Relaxed structures from a DFT study of Mo on Ti's site in TiO2 (P42/mnm)

They can include metastable forms, forms that only their symmetry keeps from distorting, and reference structures, such as a clean host or a free molecule. Many lattices were held, and may come from another functional. Learned potentials proposed many of the starting structures, and made any amorphous part.

A supercell with the defect (1 Mo, 96 O and 47 Ti atoms, charge -1, net moment 3 μB), relaxed in HSE06:
144
Lattice="0 9.1924 8.8595 9.1924 0 -8.8595 0 9.1924 -8.8595" pbc="T T T"
O 7.78 7.781 -14.763
Ti 9.18 9.18 -14.771
O 8.303 5.495 -13.292
O 5.495 8.304 -13.292
O 8.295 10.09 -13.262
Ti 6.89 11.493 -13.276
Ti 9.174 4.572 -11.813
O 7.786 7.785 -11.806
Ti 4.569 9.169 -11.813
Ti 9.191 9.191 -11.822
O 6 10.601 -11.807
O 7.785 12.386 -11.807
Ti 6.898 11.489 -10.354
O 8.296 5.487 -10.333
Ti 6.895 6.896 -10.34
O 5.488 8.296 -10.333
O 3.706 10.085 -10.34
O 8.296 10.089 -10.328
O 5.491 12.895 -10.337
O 8.302 14.681 -10.34
O 7.792 3.181 -8.86
Ti 4.595 4.596 -8.858
O 6 6 -8.86
O 3.181 7.793 -8.86
O 7.786 7.787 -8.86
Ti 4.62 9.211 -8.859
O 5.994 10.596 -8.86
O 7.789 12.391 -8.86
Ti 4.599 13.789 -8.859
Ti 9.173 13.767 -8.856
O 7.745 16.938 -8.857
Ti 6.902 2.291 -7.396
O 5.486 3.706 -7.381
O 3.707 5.486 -7.381
O 8.296 5.488 -7.386
Ti 2.291 6.899 -7.382
Ti 6.888 6.893 -7.384
O 5.488 8.296 -7.387
O 3.705 10.083 -7.38
O 8.295 10.089 -7.392
Ti 2.294 11.492 -7.375
Ti 6.897 11.486 -7.372
O 5.49 12.894 -7.382
O 8.3 14.679 -7.38
Ti 6.871 16.073 -7.392
O 8.257 0.935 -7.277
O 0.935 8.257 -7.276
O 5.979 1.415 -5.89
O 3.192 3.192 -5.907
O 7.778 3.213 -5.89
Ti 4.598 4.595 -5.915
Ti 9.168 4.571 -5.905
O 1.415 5.98 -5.89
O 6.001 6.001 -5.907
O 3.213 7.778 -5.889
O 7.785 7.786 -5.913
Ti 4.569 9.174 -5.905
O 1.412 10.604 -5.905
O 5.999 10.6 -5.913
O 3.197 12.389 -5.896
O 7.785 12.386 -5.913
Ti 4.587 13.781 -5.905
O 5.995 15.187 -5.894
O 8.295 10.09 -4.457
Ti 2.303 2.303 -4.42
O 5.491 3.704 -4.429
O 3.703 5.491 -4.428
O 8.303 5.495 -4.428
Ti 2.301 6.89 -4.408
Ti 6.901 6.899 -4.43
O 0.896 8.295 -4.403
O 5.495 8.304 -4.427
O 3.697 10.081 -4.433
Ti 2.292 11.488 -4.425
Ti 6.887 11.496 -4.446
O 0.889 12.889 -4.433
O 5.489 12.895 -4.432
O 3.702 14.681 -4.432
Ti 6.891 16.084 -4.437
O 3.198 3.198 -2.967
Ti 4.605 4.607 -2.956
O 5.996 5.996 -2.964
O 7.78 7.78 -2.955
Ti 4.62 9.21 -2.956
O 5.979 10.608 -2.971
O 3.191 12.385 -2.954
O 7.777 12.405 -2.97
Ti 0.024 13.815 -2.951
O 1.414 15.172 -2.971
O 6 15.194 -2.953
O 3.213 16.971 -2.971
O 1.407 5.999 -2.947
O 3.193 7.786 -2.947
O 1.407 10.599 -2.948
Ti 4.595 13.792 -2.945
O 8.257 10.128 -1.583
O 0.935 17.45 -1.584
Ti 2.318 2.319 -1.463
O 0.893 3.706 -1.481
O 3.702 5.492 -1.478
Ti 2.296 6.897 -1.481
Ti 6.896 6.897 -1.482
O 0.897 8.296 -1.468
O 5.488 8.302 -1.48
O 3.705 10.089 -1.473
Ti 2.3 11.496 -1.472
Ti 6.897 11.488 -1.472
O 0.896 12.897 -1.474
O 5.486 12.899 -1.479
O 3.706 14.679 -1.479
Ti 2.293 16.094 -1.457
Mo 0.001 0 0
O 1.447 1.448 -0.003
O 3.205 3.206 -0.001
Ti 0.015 4.622 0
O 1.403 5.995 -0.001
O 5.987 5.988 0
O 3.198 7.79 -0.001
Ti 0 9.191 0.002
Ti 4.572 9.179 -0.002
O 1.406 10.599 0
O 6.011 10.593 0
O 3.192 12.385 -0.001
O 1.4 15.204 0
O 0.891 3.705 1.48
O 3.702 5.491 1.478
Ti 2.296 6.898 1.499
O 0.896 8.296 1.468
O 5.487 8.3 1.48
O 3.705 10.089 1.473
Ti 2.294 11.489 1.483
O 0.896 12.898 1.473
O 1.407 6 2.947
O 3.193 7.785 2.947
O 1.407 10.599 2.946
Ti 0.001 9.194 2.967
Ti 4.621 9.215 2.955
Ti 0.017 13.812 2.955
Ti 2.298 6.891 4.422
O 0.897 8.296 4.402
O 3.698 10.082 4.432
O 0.889 12.89 4.432
Ti 0.013 9.211 5.915
O 1.412 10.605 5.903
